DFT results

With rev-vdW-DF2, we obtain for a bilayer of α-In2Se3 (fourfold side down) on α-In2Se3 (fourfold side up) in AcBbA BcCaB stacking (under a vertical pressure of 0.5 GPa, sites lettered from the bottom, anions in capitals) (remark: not checked against measurements; a layer's own planes slip at some shifts, so it may keep its form only by symmetry) a valence band maximum relative to the vacuum above of -6.486 eV and a conduction band minimum relative to the vacuum above of -6.030 eV.

With DFT (LDA), we obtain for a 5-layer stack of WS2 in AbA CaC AbA CaC AcA stacking (atomic planes listed from the bottom, A/B/C for anions and a/b/c for cations) (remark: not checked against measurements) a valence band maximum relative to the vacuum above of -5.240 eV and a conduction band minimum relative to the vacuum above of -4.294 eV.

Calculations on the polar Ab Bc configuration of parallel bilayer BN (under a normal load of 8 GPa, stacking sequence read from the bottom, uppercase = anion) with rev-vdW-DF2 (remark: not checked against measurements) yield a valence band maximum relative to the vacuum above of -5.794 eV and a conduction band minimum relative to the vacuum above of -1.496 eV.

Calculations on an SnS-type monolayer of GeSe (at -4% biaxial strain, relaxed from a polar start) with r2SCAN+rVV10 (remark: not checked against measurements) yield a valence band maximum relative to the vacuum above (at 0.80 of the way from Γ to X) of -4.330 eV and a conduction band minimum relative to the vacuum above (at 0.80 of the way from Γ to Y) of -3.506 eV.

Calculations on a 5-layer stack of MoS2 in AbA BcB CbC BcB AbA stacking (sites lettered from the bottom, anions in capitals) with rev-vdW-DF2 with spin-orbit coupling (remark: not checked against measurements) yield a valence band maximum relative to the vacuum above (at Γ) of -5.484 eV, a share of the valence band maximum on layer 1 from the bottom of 5 %, a share of the valence band maximum on layer 2 from the bottom of 26 %, a share of the valence band maximum on layer 3 from the bottom of 37 %, a share of the valence band maximum on layer 4 from the bottom of 26 % and a share of the valence band maximum on layer 5 from the bottom of 5 %.

With HSE06 on r2SCAN+rVV10 geometries, we obtain for a 5-layer stack of WSe2 in AbA CaC BcB AbA BaB stacking (atomic planes listed from the bottom, A/B/C for anions and a/b/c for cations) (remark: not checked against measurements) a valence band maximum relative to the vacuum above (at Γ) of -5.179 eV, a share of the valence band maximum on layer 1 from the bottom of 15 %, a share of the valence band maximum on layer 2 from the bottom of 43 %, a share of the valence band maximum on layer 3 from the bottom of 31 %, a share of the valence band maximum on layer 4 from the bottom of 10 % and a share of the valence band maximum on layer 5 from the bottom of 1 %.

With HSE06 on r2SCAN+rVV10 geometries, we obtain for a 4-layer stack of H-MoTe2 in AbA BaB AcA CaC stacking (sites lettered from the bottom, anions in capitals) (remark: not checked against measurements) a valence band maximum relative to the vacuum above (at Γ) of -5.166 eV, a share of the valence band maximum on layer 1 from the bottom of 5 %, a share of the valence band maximum on layer 2 from the bottom of 27 %, a share of the valence band maximum on layer 3 from the bottom of 50 %, a share of the valence band maximum on layer 4 from the bottom of 19 % and a conduction band minimum relative to the vacuum above (at 0.60 of the way from Γ to K) of -3.840 eV.